intermetallic WNiIr in Imm2 was studied in r2SCAN meta-GGA, where its mean Bader charge on tungsten atoms equals 0.95 e, its mean Bader charge on nickel atoms equals -0.10 e and its mean Bader charge on iridium atoms equals -0.85 e. Within r2SCAN+rVV10, SnTe3 in Cmcm is found to have an average Bader volume of Sn of 24.6 Å³ and an average Bader volume of Te of 34.4 Å³.